DFT results

Within r²SCAN, Pb_Zr in ZrHfCN (R3m) (doped with 25% lead) is found to have a density of states within about 0.4 eV of the Fermi level of 0.244 states/eV per atom.

a (1 1 0)-oriented cubic LaH3 surface (9.7 Å slab) was studied in GGA-PBE, where its ionization energy equals 2.3 eV.